Simulation summary

DFT (PBEsol) predicts that Na1 S1 Sc1 Se1 [R3m, No. 160] (remark: without LO-TO splitting) has a maximum zone-center phonon frequency (no LO-TO splitting) of 317 cm^-1.

DFT (PBEsol) predicts that Se1 Si1 Ti1 [P4/nmm, No. 129] (cell parameters taken from ZrSiSe) (remark: without LO-TO splitting) has a maximum zone-center phonon frequency (no LO-TO splitting) of 328 cm^-1.

SevenNet-0 (machine-learned potential) predicts that Au2 In3 Sb2 [Fmm2, No. 42] (remark: doubtful: it relaxed to a cell whose proportions differ from the given one's by over 8%; without LO-TO splitting) has a maximum zone-center phonon frequency (no LO-TO splitting) of 116 cm^-1.

SevenNet-0 (machine-learned potential) predicts that Ni1 Zn7 [Fm$\bar{3}$m, No. 225] (remark: without LO-TO splitting) has a maximum zone-center phonon frequency (no LO-TO splitting) of 204 cm^-1.

MACE-MPA-0 (machine-learned potential) predicts that La3 N3 Ni1 [P4/mmm, No. 123] (remark: without LO-TO splitting) has a maximum zone-center phonon frequency (no LO-TO splitting) of 495 cm^-1.

EAM (force field) gives Au8 Fe3 [C2/m, No. 12] (remark: without LO-TO splitting) a maximum zone-center phonon frequency (no LO-TO splitting) of 179 cm^-1.

PET-OMat-S (machine-learned potential) predicts that Br5 Cl1 Cs2 Hf1 [I4mm, No. 107] (remark: without LO-TO splitting) has a maximum zone-center phonon frequency (no LO-TO splitting) of 279 cm^-1.

DFT (LDA) predicts that Ge2 S3 Sn1 [P$\bar{3}$m1, No. 164] (remark: without LO-TO splitting) has a maximum zone-center phonon frequency (no LO-TO splitting) of 258 cm^-1.